First-principles data

At the r2SCAN with half a core hole level, an O atom (neighbours Ga at 1.77 Å (which has 4 O), Ga at 1.79 Å (4 O); 2.46 Å from the defect) at an O vacancy (charge 0; the missing O was bonded to 1 In, 2 Ga and 1 Zn; nearest metals Ga at 1.6 Å, In at 2.1 Å, Ga at 2.2 Å, Zn at 2.5 Å and Ga at 2.9 Å) in low-density amorphous InGaZnO₄ (4.75 g/cm³) (1 eV broadening, energy scale calibrated to ZnO's measured peak) (remark: such values missed their lab check; a learned potential made the glass) shows an E_onset (O K-edge, σ = 0.25 Mb) of 531.30 eV, an E_centroid (O K-edge XAS, 528–548 eV) of 538.81 eV, an O K-edge XAS peak position (1st of 3 peaks) of 535.4 eV, an O K-edge XAS peak position (peak 2 of 3) of 539.2 eV and an oxygen K-edge NEXAFS peak position (3rd peak out of 3) of 543.0 eV.